With r2SCAN, we obtain for TlC3H2Se (P-1) a bulk modulus of 17 GPa.